Calculated properties

At the AM05 level, Rh5Fe [P4/mmm, tetragonal] (remark: doubtful: it includes the strain energy of another functional's geometry) shows a formation energy per atom of 0.01 eV atom⁻¹.
According to SG4, Hg2Ge2PAs3 [C2, monoclinic] has a formation energy per atom of 0.06 eV atom⁻¹.
At the DFT (PBEsol) level, Ni2Mo2Si3Ge [P4mm, tetragonal] shows a formation energy per atom of -0.23 eV atom⁻¹.
At the r2SCAN meta-GGA level, CsAgBr2Cl [I4/mmm, tetragonal] shows a formation energy per atom of -1.25 eV atom⁻¹.
At the SOGGA level, Mg2ZrNi4Ge [P4/mmm] shows a formation energy per atom of -0.26 eV atom⁻¹.
At the SevenNet-0 (machine-learned potential) level, Mn2CoPd9 [I4/mmm] (I4/mmm order with 67% unlike pairs) shows a formation energy per atom of -0.12 eV atom⁻¹.
According to HSE06 hybrid DFT, MgLa3O [Pmmm, orthorhombic] has a formation energy per atom of -1.15 eV atom⁻¹.
According to DFT (PBEsol), CuAgPtNiAl4 [Pmmm, orthorhombic] has a formation energy per atom of -0.48 eV atom⁻¹.
At the DFT (PBEsol) level, IrCoIn2 [P4/mmm, tetragonal] shows a formation energy per atom of 0.01 eV atom⁻¹.
At the PET-OMat-S (machine-learned potential) level, KCu4Bi3 [P4/mmm, tetragonal] shows a formation energy per atom of 0.09 eV atom⁻¹.
At the DFT-LDA level, CaTaO3 [I4/mcm, tetragonal] (remark: doubtful: it includes the strain energy of another functional's geometry) shows a formation energy per atom of -3.34 eV atom⁻¹.
At the DFT-LDA level, MgCd2ZnS4 [P-42m, tetragonal] shows a formation energy per atom of -0.94 eV atom⁻¹.
According to DFT (PBEsol), MnFe5Co2 [I4/mmm, tetragonal] has a formation energy per atom of 0.03 eV atom⁻¹.
According to DFT (PBEsol), CdHfSiO5 [C2/c, monoclinic] has a formation energy per atom of -2.72 eV atom⁻¹.
According to PET-OMat-S (machine-learned potential), MgZrTe2 [P63/mmc] has a formation energy per atom of -0.80 eV atom⁻¹.
At the DFT-LDA level, In2MoWN6 [R3, rhombohedral] (remark: doubtful: it includes the strain energy of another functional's geometry) shows a formation energy per atom of -0.28 eV atom⁻¹.